Computed values

Calculations on Zr7W(P2O7)8 in P-1 with PBE0 (remark: the magnetic order is undecided) yield a net magnetization of 0.0 Bohr magnetons per atom.
Calculations on Sn6SiO8 in F-43m with r2SCAN+rVV10 yield a net magnetization of 0.0 Bohr magnetons per atom.
Calculations on La4Zn2O (lanthanum zinc oxide) in Fd-3m with r2SCAN+rVV10 yield a net magnetization of 0.0 Bohr magnetons per atom.
Calculations on chromium diselenide in P-3m1 with r2SCAN yield a net magnetization of 0.8 Bohr magnetons per atom.
Calculations on zinc orthostannate in R-3 with r2SCAN+rVV10 yield a net magnetization of 0.0 Bohr magnetons per atom.
With r2SCAN, we obtain for minrecordite CaZn(CO3)2 a net magnetization of 0.0 Bohr magnetons per atom.
Calculations on AgIn2SbTe2 in Cm with HSE06 yield a net magnetization of 0.0 Bohr magnetons per atom.
With HSE06+D3, we obtain for TaSe7F48 in R-3 (remark: the magnetic order is undecided) a net magnetization of 0.0 Bohr magnetons per atom.
Calculations on cadmium pyrophosphate in C2/m with r2SCAN yield a net magnetization of 0.0 Bohr magnetons per atom.
With r2SCAN+U, we obtain for Li3Mn3Ti2O10 (lithium manganese titanium oxide) in C2/m a net magnetization of 0.0 Bohr magnetons per atom.
With r2SCAN, we obtain for silver niobate in Cmcm a net magnetization of 0.0 Bohr magnetons per atom.
With r2SCAN+rVV10, we obtain for Pt3Sn2OsTe6 (platinum tin osmium telluride) in P-3m1 a net magnetization of 0.0 Bohr magnetons per atom.
With HSE06, we obtain for ZnMoO4 in P-1 a net magnetization of 0.0 Bohr magnetons per atom.
Calculations on Ba7SrCu16O16 (barium strontium copper oxide) in I-42m with r2SCANh yield a net magnetization of 0.0 Bohr magnetons per atom.
With r2SCAN, we obtain for RbCO2N6 in P-1 a net magnetization of 0.0 Bohr magnetons per atom.
With r2SCAN, we obtain for Be26PdSe27 in F-43m (remark: the magnetic order is undecided) a net magnetization of 0.0 Bohr magnetons per atom.